## Cs₄Al₂O₄(O₂) (#10)
r2SCAN meta-GGA results
V/N: 21.3 Å^3/atom

## ScTi₄C₄O (#87)
r2SCAN meta-GGA results
magnetic moment per atom: 0.00 Bohr magnetons per atom

## CeHfO4 (P2/c), temperature: 300
r2SCAN meta-GGA results
c-axis phonon thermal conductivity κph at T = 300 K (Boltzmann transport equation, r²SCAN meta-GGA): 5.24 W/m-K

## AuGaS₂ (#43)
r2SCANh results
V/N: 22.0 Å^3/atom

## GaZr₃N₂ (#194)
r2SCAN meta-GGA results
magnetic moment per atom: 0.00 Bohr magnetons per atom

## ZrSn₂O₆ (#12)
r2SCAN meta-GGA results
ion-clamped dielectric constant (r²SCAN): 4.03

## TiNBr (#129)
a fit to the RPA's screening (on r2SCAN's bands) results
range-separation parameter: 1.21 Å⁻¹

## Be₂Si₂As₃P (#5)
G0W0 from r2SCAN (with r2SCAN's spin-orbit coupling added) results
calculated smallest direct gap from G0W0 with spin-orbit coupling: 1.89 eV
calculated difference between the direct and fundamental band gaps (G0W0+SOC): 0.07 eV

## Ba₅Pt₂W₂O₁₅ (#150), NM calculation
r2SCAN meta-GGA results
V/N: 13.8 Å^3/atom

## (100)-oriented Lu₃O₄F surface (#15)
r2SCAN meta-GGA results
remark: perhaps lowered by a distortion
surface energy γ: 2.01 J m-2

## BiSbS3 (C2/m)
r2SCAN meta-GGA results
magnetic moment per atom: 0.00 Bohr magnetons per atom

## KCuAlO3 (Pmma)
r2SCAN+U results
V/N: 14.1 Å^3/atom

## CoNi₄ (#87)
phonons alone in PBEsol, with the spins held in order, at 300 K results
resistivity due to electron-phonon scattering at 300 K: 1.91 uOhm cm
mean free path of conduction electrons at 300 K limited by lattice vibrations alone: 73.5 nm

## RbBePO4 (Pna21)
r2SCAN meta-GGA results
ε∞: 2.45
lowest optical phonon frequency at Γ: 30 cm^-1
highest Γ-point phonon frequency including LO–TO splitting: 1244 cm^-1
average polar-mode frequency ⟨ω⟩: 123 cm^-1

## LiY3MgAs4 (R3m)
r2SCAN+rVV10 results
formation enthalpy: -1.49 eV per atom

## Li₂HfTiRh₂GeSi (#160)
r2SCANh results
V/N: 13.9 Å^3/atom

## CdBi₆ (#148)
r2SCAN+rVV10 results
V/N: 32.2 Å^3/atom

## Cd₂B₉N₉ (#10), wavelength: 633, thickness: 10
r2SCAN, from the optical spectrum results
plasma frequency of the conduction electrons: 4.22 eV

## PtSe₂ (#176)
HSE06 hybrid DFT results
calculated Eg: 0.63 eV
experimental value: PtSe2 (1T, P-3m1): band gap 0.62 eV (film, bilayer, scanning tunneling spectroscopy)

## K₂GaAlSn₄ (#4)
HSE06 hybrid DFT results
calculated Eg^dir: 1.19 eV

## (S₁₂)(CO₂) (#166)
HSE06+D3 results
calculated Eg^dir: 3.58 eV

## Cd2SnP2Se (I-4m2), temperature: 300
Boltzmann equation in PET-MAD, on a structure that the potential relaxed and DFT didn't results
average κL at 300 K (MLIP, BTE): 9.13 W/m-K
κph at 300 K along the most thermally conductive direction, from the BTE using a machine learning potential (MLP): 10.59 W/m-K
κL along the lowest-κ direction at 300 K (MLIP, BTE): 6.22 W/m-K
ratio of largest to smallest principal lattice thermal conductivity at 300 K from the phonon Boltzmann equation with a machine-learnt potential: 1.70
orientation-averaged phonon thermal conductivity at 300 K excluding phonon-isotope scattering (BTE with MLIP force constants): 9.48 W/m-K
mean relative phonon linewidth at 300 K (BTE, machine-learning potential): 1.09 %

## Ac2Ge2O7 (P21/c)
r2SCAN meta-GGA results
density: 6.57 g/cc
energy relative to the most stable decomposition products: 9 meV/atom
crystal binding energy relative to isolated atoms: 5.96 eV per atom

## PtSn₄ (#68), spin-orbit: if heavy
Eliashberg theory (on r2SCAN's linear response, with PBEsol's spin-orbit correction) results
Tc from the isotropic Eliashberg equations using r2SCAN with any SOC correction applied: 0.0 K
anisotropic Eliashberg Tc with the r2SCAN functional (incl. SOC correction, if any): 0.0 K
λep (r2SCAN, with any SOC correction): 0.34
logarithmic average phonon frequency ω_log in r2SCAN, including any spin-orbit correction: 10.0 meV
linear specific heat coefficient γel (r2SCAN, incl. any SOC correction): 4.11 mJ/(mol K²)
λ × mean-squared phonon energy: 49 meV²

## Ba3Hg5 (P63/mcm)
r2SCAN meta-GGA results
formation enthalpy: -0.43 eV per atom

## Ca₃YO₄ (#162)
r2SCAN meta-GGA results
V/N: 15.8 Å^3/atom

## Pd₄AuO₅ (#84)
r2SCAN meta-GGA results
formation enthalpy: -0.45 eV per atom

## Na₂Ca₂Bi₃ (#199)
r2SCAN meta-GGA results
width of the photon-energy range with indefinite permittivity: 0.00 eV
chroma C*: 24
perceptual lightness L*: 55
a* value: 24
yellowness (b*): -4
plasma energy (minimum over polarisation directions): 1.86 eV

## (101̄0)-oriented BiMg₂AlTe₂ surface (#156)
r2SCAN+rVV10 results
surface energy γ: 0.61 J m-2

## LiCaMgAsTe (#156)
TASK results
calculated smallest vertical gap minus fundamental gap at the TASK level: 0.67 eV

## (112̄0)-oriented LaGa₂AlN₄ surface (#152)
r2SCAN meta-GGA results
remark: may be polar
surface energy γ: 1.89 J m-2

## CuAsS₂ (#62)
r2SCAN meta-GGA results
formation enthalpy: -0.22 eV per atom